Computed values

Formula  Space group  System  Functional  Remark  Area-normalized ballistic conductance in the [10-1] direction at 300 K [×10¹⁵ S/m²]  Area-normalized ballistic conductance in the [1-21] direction at 300 K [×10¹⁵ S/m²]
hafnium mononitride  Fm-3m  suspended (111)-oriented film, 1.69 nm in thickness,, 13 atomic layers, both faces Hf-terminated, in a competing nonmagnetic state  RPBE on rescaled r2SCAN geometries  not checked against measurements; functionals differ widely on its moments; another spin state competes  0.772  0.792